Calculations on a Li interstitial in monoclinic As₂Se₃ in P2₁/c with hybrid DFT (HSE06) yield a distance from the Li atom to its nearest neighbour, Se (charge +1) of 2.65 Å.